Calculated properties

## 1T-HfS2 (P-3m1), F on S's site
HSE06 results
nearest-neighbour distance dNN of F (neighbour: Hf), charge +1: 2.31 Å
off-center distance of the F dopant, charge state +1: 0.65 Å
nearest-neighbour distance dNN of F (neighbour: Hf), charge 0: 2.29 Å
off-center distance of the F dopant, charge state 0: 0.66 Å

## o-hafnium(IV) oxide (Pca21), F interstitial defect
r²SCAN results
nearest-neighbour distance dNN of F (neighbour: Hf), charge +1: 2.05 Å